Compound & Case & Method & Remark & Bader effective charge of hafnium in the ground state [e] & Q$_{Bader}$ of Hf (final state, incl. core-hole charge) [e] \\
\hline
clean (001)-oriented monoclinic HfO$_{2}$ surface & surface Hf atom (bonded to 6 O, and to C of the adsorbate; 0.8 Å below the adsorbate-free surface's top heavy atom) beside reacted AlEt3 (split into C4H10Al (on Hf and O) and C2H5 (on Hf)), surface coverage 0.95 nm⁻² & r2SCAN on r2SCAN+rVV10 geometries & the surface is metastable, as it has a lower form; other products may be lower & 2.59 & 2.66 \\